DFT results

Crystal, Case, Functional, Remark, Result
"polar orthorhombic (Pca2_1) ZrO2, Si on 6.25% of cation sites, dopants filling adjacent cation planes in turn, planes normal to the polar phase's c axis", "σ = 0, Zr30Si2O64 simulation cell, monodomain, direction 1 = longest axis, direction 3 = +P defined from the fluorite structure", r2SCAN+rVV10, -, clamped-ion piezoelectric constant e33 0.58 C/m²; internal-strain part of the piezoelectric constant e33 -2.14 C/m²; clamped-ion elastic constant C33 430 GPa
Pca2₁ HfO2 with Gd on 12.5% and Nb on 12.5% of the cation sites, "no applied stress, random alloy modelled by one Hf24Gd4Nb4O64 SQS, single-domain, axis convention: 1 the longest axis, 3 parallel to P on the fluorite-referenced branch", r2SCAN+rVV10, -, clamped-ion piezoelectric constant e33 0.63 C/m²; internal-strain part of the piezoelectric constant e33 -2.47 C/m²; clamped-ion elastic constant C33 436 GPa
ZrO2 (polar orthorhombic Pca2₁) doped with Sc on 12.5% of the cation sublattice and charge-balanced by vacancies on 3.12% of O sites, "no applied stress, random alloy modelled by one Zr28Sc4O62 SQS, single-domain, axis convention: 1 the longest axis, 3 parallel to P on the fluorite-referenced branch", r2SCAN+rVV10, the polar phase is strongly distorted; functionals disagree widely, clamped-ion piezoelectric constant e33 0.51 C/m²; internal-strain part of the piezoelectric constant e33 -0.54 C/m²
wurtzite GaN with Hf on 12.5% of the cation sites and compensating vacancies on 4.17% of the cation sites, "stress-free, one quasi-random Ga40Hf6N48 cell, single domain", r2SCAN+rVV10, -, clamped-ion piezoelectric constant e33 -0.80 C/m²; internal-strain part of the piezoelectric constant e33 2.23 C/m²; clamped-ion elastic constant C33 421 GPa
wurtzite AlN with Lu on 33.3% of the cation sites, "(0001) film at +1% biaxial strain, one quasi-random Al32Lu16N48 cell, single domain", r2SCAN+rVV10, -, clamped-ion piezoelectric constant e33 -0.42 C/m²; internal-strain part of the piezoelectric constant e33 2.85 C/m²; clamped-ion elastic constant C33 359 GPa
"Pca2₁ HfO2:N (9.38% anion-site substitution, 4.69% of O sites vacant for charge compensation)", "σ = 0, Hf32O55N6 simulation cell, monodomain, direction 1 = longest axis, direction 3 = +P defined from the fluorite structure", r2SCAN+rVV10, -, clamped-ion piezoelectric constant e33 0.51 C/m²; internal-strain part of the piezoelectric constant e33 -0.70 C/m²; clamped-ion elastic constant C33 472 GPa
ZrO2 (polar orthorhombic Pca2₁) doped with Sc on 6.25% of the cation sublattice and charge-balanced by vacancies on 1.56% of O sites, "film orientation (111), biaxial strain -2%, alloy model: one Zr30Sc2O63 SQS, domain state: single, tensor axes: 1 = long axis, 3 = P direction from the fluorite reference", r2SCAN+rVV10, -, clamped-ion piezoelectric constant e33 0.63 C/m²; internal-strain part of the piezoelectric constant e33 -2.52 C/m²; clamped-ion elastic constant C33 440 GPa
"AlN (wurtzite), Zn content 16.7% and Zr content 16.7% of cation sites", "(0001) film, 0% biaxial strain, one Al32Zn8Zr8N48 SQS, single-domain", r2SCAN+rVV10, -, clamped-ion piezoelectric constant e33 -0.62 C/m²; internal-strain part of the piezoelectric constant e33 2.71 C/m²; clamped-ion elastic constant C33 408 GPa
ZrO2 (polar orthorhombic Pca2₁) doped with Yb on 18.8% of the cation sublattice and charge-balanced by vacancies on 4.69% of O sites, "no applied stress, random alloy modelled by one Zr26Yb6O61 SQS, single-domain, axis convention: 1 the longest axis, 3 parallel to P on the fluorite-referenced branch", r2SCAN+rVV10, the polar phase is strongly distorted; functionals disagree widely, clamped-ion piezoelectric constant e33 0.40 C/m²; internal-strain part of the piezoelectric constant e33 -0.49 C/m²
"AlN (wurtzite), Ga content 8.33% and Lu content 8.33% of cation sites", "unstressed single-domain crystal, disorder represented by a single Al40Ga4Lu4N48 quasirandom cell", r2SCAN+rVV10, -, clamped-ion piezoelectric constant e33 -0.50 C/m²; internal-strain part of the piezoelectric constant e33 2.05 C/m²; clamped-ion elastic constant C33 443 GPa
polar orthorhombic (Pca21) Hf0.5Zr0.5O2 with Y on 12.5% of the cation sites and compensating vacancies on 3.12% of the O sites, "(111) film at -2% biaxial strain, one quasi-random Hf14Zr14Y4O62 cell, single domain, axis 1 the long one and 3 along the polarization as counted from fluorite", r2SCAN+rVV10, -, clamped-ion piezoelectric constant e33 0.50 C/m²; internal-strain part of the piezoelectric constant e33 -1.58 C/m²; clamped-ion elastic constant C33 445 GPa
polar orthorhombic (Pca21) Hf0.5Zr0.5O2 with Sc on 12.5% of the cation sites and compensating vacancies on 3.12% of the O sites, "(111) film at 0% biaxial strain, one quasi-random Hf14Zr14Sc4O62 cell, single domain, axis 1 the long one and 3 along the polarization as counted from fluorite", r2SCAN+rVV10, functionals disagree widely, clamped-ion piezoelectric constant e33 0.51 C/m²; internal-strain part of the piezoelectric constant e33 -0.58 C/m²
beryllium-doped wurtzite ZnO (8.33% of cation sites), "unstressed single-domain crystal, disorder represented by a single Zn44Be4O48 quasirandom cell", r2SCAN+rVV10, -, clamped-ion piezoelectric constant e33 -0.67 C/m²; internal-strain part of the piezoelectric constant e33 1.96 C/m²; clamped-ion elastic constant C33 326 GPa
polar orthorhombic (Pca21) ZrO2 with Sc on 18.8% of the cation sites and compensating vacancies on 4.69% of the O sites, "stress-free, one quasi-random Zr26Sc6O61 cell, single domain, axis 1 the long one and 3 along the polarization as counted from fluorite", r2SCAN+rVV10, a more distorted form of the stress-free polar phase is lower; functionals disagree widely, clamped-ion piezoelectric constant e33 0.49 C/m²; internal-strain part of the piezoelectric constant e33 -0.76 C/m²
Hf0.5Zr0.5O2 (Pca2₁) doped with Ti at 6.25% of the cation sublattice, "film orientation (001), biaxial strain +3%, alloy model: one Hf15Zr15Ti2O64 SQS, domain state: single, tensor axes: 1 = long axis, 3 = P direction from the fluorite reference", r2SCAN+rVV10, -, clamped-ion piezoelectric constant e33 0.54 C/m²; internal-strain part of the piezoelectric constant e33 -3.26 C/m²; clamped-ion elastic constant C33 412 GPa
HfO2 (polar orthorhombic Pca2₁) doped with La on 6.25% of the cation sublattice and charge-balanced by vacancies on 1.56% of O sites, "film orientation (001), biaxial strain -3%, alloy model: one Hf30La2O63 SQS, domain state: single, tensor axes: 1 = long axis, 3 = P direction from the fluorite reference", r2SCAN+rVV10, functionals disagree widely, clamped-ion piezoelectric constant e33 0.60 C/m²; internal-strain part of the piezoelectric constant e33 -0.89 C/m²